DFT results

At the DFT (LDA) level, monoclinic (P21/c) ZrO2 with La on 12.5% of the cation sites and compensating vacancies on 3.12% of the O sites, with the dopants filling adjacent cation planes in turn, normal to the polar phase's a axis (relaxed lattice, Zr28La4O62 simulation cell) (remark: not checked against measurements) shows a smallest of the three pseudocubic lattice parameters of 5.166 angstrom, an intermediate pseudo-cubic cell parameter of 5.179 angstrom and a largest of the three pseudocubic cell lengths of 5.309 angstrom.

According to DFT (LDA), perovskite-type SrTiO3 with 1 Ti atom and 2 O atoms removed from a cell of 8 formula units (lowest in energy of the arrangements tried, cell shape and volume relaxed) (remark: not checked against measurements) has an energy relative to 0.875 perovskite SrTiO3 + 0.125 rock-salt SrO of 361.6 meV per formula unit.

At the DFT (LDA) level, polar orthorhombic (Pca21) ZrO2 with Sr on 6.25% of the cation sites and compensating vacancies on 3.12% of the O sites ((111) film at -2% biaxial strain, one quasi-random Zr30Sr2O62 cell) (remark: not checked against measurements; the polar phase is strongly distorted) shows a calculated band gap E_g (counting any defect levels) of 3.8 eV.

At the r2SCAN+rVV10//rev-vdW-DF2 level, Ru(0001) with adsorbed AlH3(N(CH3)3) (remark: the same calculation in rev-vdW-DF2 missed its lab check) shows an E_ads (negative if bound) of -4.76 eV and a formation energy (reference phases: Al(s), CH4(g), NH3(g), H2(g)) of -1.83 eV.